DFT results

Task: estimate the transition-state theory on HSE06-D3(BJ)//r2SCAN+rVV10 result for the reaction C6H15Si* + H2O → C6H16OSi + H* at a full inhibitor layer of butyl(dimethylamino)dimethylsilane (bound by SiMe2(nBu)(NMe2) + H* → SiC6H15* + C2H7N; 2.1 per nm²) on amorphous SiO2 film surface with an areal OH density of 4.1/nm² (1.45 nm² cell, gas at 10 Pa) (remark: r2SCAN+rVV10 missed its lab check on layers' densities and losses; one patch of a glass that a learned potential made; the slab has a lower form).
Answer: Arrhenius desorption energy E_des of the gaseous product, T = 250 °C 1.08 eV and 250 °C desorption rate constant of the gaseous product, as log10(k/s⁻¹) 8.5